Simulation summary

With HISS, we obtain for a neutral W antisite on the Co site in W2Ru3Co3 (space group No. 187) (24-atom simulation cell) a density of electronic states g(E) within roughly 0.4 eV on either side of the Fermi level of 0.469 states/eV per atom.
Calculations on Sc3AsS2 (space group No. 12) with BEEF-vdW yield a density of electronic states g(E) within roughly 0.4 eV on either side of the Fermi level of 0.489 states/eV per atom.
With GGA-PBEsol, we obtain for Sr2Mg3GaSn4 (space group P-4m2) a density of electronic states g(E) within roughly 0.4 eV on either side of the Fermi level of 0.295 states/eV per atom.
With GGA-PBEsol, we obtain for Ga at the In position (site 2 of 2) in CoIn (space group No. 191) (site fraction 1/18) a density of electronic states g(E) within roughly 0.4 eV on either side of the Fermi level of 1.088 states/eV per atom, a spin polarization P close to the Fermi level of -59.08 %, a M_tot per cell of 15.28 μB and a maximum spin magnetic moment on a single atom of 0.934 μB.
With LDA, we obtain for Nb9BiS17 (space group No. 160) a density of electronic states g(E) within roughly 0.4 eV on either side of the Fermi level of 0.490 states/eV per atom.
With LDA, we obtain for F at the O position (6-fold site) in Na2MgIrO4 (space group No. 10) (site fraction 1/16) a density of electronic states g(E) within roughly 0.4 eV on either side of the Fermi level of 0.443 states/eV per atom, a M_tot per cell of 0.002 μB and a maximum spin magnetic moment on a single atom of 0.001 μB.
Calculations on a neutral Ga antisite on the Ti site in TiMo2GaC2 (space group No. 194) (48-atom simulation cell) with r²SCAN yield a density of electronic states g(E) within roughly 0.4 eV on either side of the Fermi level of 0.423 states/eV per atom.
With HSE, we obtain for a neutral Mo-site vacancy (site 1 of 3) in NbMo11Al4 (space group No. 121) (32-atom simulation cell) a density of electronic states g(E) within roughly 0.4 eV on either side of the Fermi level of 0.423 states/eV per atom.
Calculations on a neutral Si-site vacancy (next to 3 Co and 1 Ni) in HfCoNiSi3 (space group No. 160) (24-atom simulation cell) with BLYP yield a density of electronic states g(E) within roughly 0.4 eV on either side of the Fermi level of 0.523 states/eV per atom.
Calculations on a neutral Ni-site vacancy (site 1 of 4) in Ca3LaNi8 (space group No. 160) (36-atom simulation cell) with HSEsol yield a density of electronic states g(E) within roughly 0.4 eV on either side of the Fermi level of 0.462 states/eV per atom.
With HSE12, we obtain for BeCu2GeSe4 (space group No. 121) a density of electronic states g(E) within roughly 0.4 eV on either side of the Fermi level of 0.003 states/eV per atom.
Calculations on Sn at the Ge position in BaNi2Ge (space group No. 194) (site fraction 1/8) with HISS yield a density of electronic states g(E) within roughly 0.4 eV on either side of the Fermi level of 0.490 states/eV per atom.
Calculations on CaPtPdAl2 (space group No. 129) with r²SCAN yield a density of electronic states g(E) within roughly 0.4 eV on either side of the Fermi level of 0.459 states/eV per atom.
With GGA-PBEsol, we obtain for a neutral Mo antisite on the Nb site (site 1 of 2) in Nb2MoVS8 (space group No. 25) (24-atom simulation cell) a density of electronic states g(E) within roughly 0.4 eV on either side of the Fermi level of 0.429 states/eV per atom, a spin polarization P close to the Fermi level of -9.05 %, a M_tot per cell of 2.696 μB and a maximum spin magnetic moment on a single atom of 1.069 μB.
With HSE, we obtain for Co at the Si position in NiSi (space group No. 59) (with 25% cobalt) a density of electronic states g(E) within roughly 0.4 eV on either side of the Fermi level of 0.437 states/eV per atom.
With GGA-PBEsol, we obtain for Y3Pd4Ga4 (space group No. 12) a density of electronic states g(E) within roughly 0.4 eV on either side of the Fermi level of 0.549 states/eV per atom.